Computed values

[PET-OMat-S (machine-learned potential)] LuRhSn (P-62m), (10-10) surface, 19.5 Å film: surface energy = 1.22 J/m²
[LDA] WMo3S6Se2 (Imm2), neutral H interstitial, 24-atom cell (remark: doubtful): net spin moment of the cell = 0.000 μB, largest spin moment on one atom = 0.000 μB
[r2SCAN] orthorhombic CsRu2AsP (#63): bulk modulus = 51 GPa
[r2SCAN+D3(BJ)-ATM] monoclinic Mg3Cd5Te8 (#6), neutral V_Mg (site 1 of 3), 32-site supercell, all Δμ = 0 relative to the elemental phases (remark: doubtful: it includes the strain energy of another functional's geometry): formation energy = 4.20 eV